Computed values

| formula | symmetry | case | theory | remark | surface energy [J m-2] |
|---|---|---|---|---|---|
| orthorhombic Y₂NiInSn₅ (111) surface | Amm2 | spin-paired calculation | DFT-r2SCAN | - | 0.87 |
| rhombohedral Nb₇Zn₆ (101̄4) surface | R3̄m | - | DFT-r2SCAN | - | 2.22 |
| Sc5Sb2Te2 | Cmce | (011) surface | r2SCAN+rVV10 | - | 1.00 |
| hexagonal CaCuAs (112̄4) surface | P6₃/mmc | - | DFT-r2SCAN | - | 0.94 |
| tetragonal Hg₂Cd₂ZnTe₅ (001) surface | I4̄m2 | - | DFT-r2SCAN | - | 0.13 |
| rhombohedral ordered Mg₀.₈Zn₀.₂Se (112̄3) surface | R3m | - | r2SCAN+rVV10 | - | 0.73 |
| orthorhombic Mg₇Tl₅ (010) surface | Cmmm | - | DFT-r2SCAN | - | 0.54 |
| cubic Laves phase TmIr₂ (111) surface | - | - | DFT-r2SCAN | - | 2.26 |
| cubic TaRu₃ (110) surface | Pm3̄m | - | DFT-r2SCAN | - | 2.80 |
| A15 Nb₃Os (321) surface | - | - | DFT-PBEsol | - | 3.00 |
| hexagonal Rh₂Zn₃Sn₂ (0001) surface | P6₃/mmc | - | DFT-r2SCAN | - | 1.04 |
| monoclinic La₃Ni₂Ga₃ (001) surface | C2/m | spin-paired calculation | DFT-r2SCAN | - | 0.93 |
| orthorhombic Cu₂GeSeS₂ (110) surface | Cmc2₁ | - | DFT-r2SCAN | - | 0.41 |
| hexagonal Sr₃Mg₁₆ (101̄2) surface | P6₃/mmc | - | DFT-r2SCAN | - | 0.74 |
| wurtz-stannite Li₂CdGeS₄ (110) surface | - | - | DFT-r2SCAN | - | 0.34 |
| monoclinic Mn₈CoNi₉Al₁₈ (010) surface | C2/m | - | DFT-r2SCAN | - | 1.74 |
| 1T'-TaTe₂ (201̄) surface | - | - | r2SCAN+rVV10 | - | 0.22 |
| orthorhombic ZrCuSn (112) surface | Pnma | - | DFT-r2SCAN | - | 1.46 |
| orthorhombic BiSc₃Te₂ (010) surface | Cmcm | - | r2SCAN+rVV10 | - | 0.88 |
| orthorhombic Fe₁₀OF₁₉ (010) surface | Amm2 | - | r2SCAN+U+rVV10 | - | 0.79 |
| hexagonal Zr₄AlN₂ (202̄3) surface | P6₃/mmc | - | DFT-r2SCAN | - | 1.84 |
| hexagonal Tc₃Pd (0001) surface | P6₃/mmc | - | DFT-r2SCAN | - | 2.48 |
| double perovskite Ba2MnWO6 | Fm-3m | (111) surface | r2SCAN+U | may be polar | 1.38 |
| Mg5Se4S | R-3m | (10-17) surface | r2SCAN+rVV10 | - | 0.65 |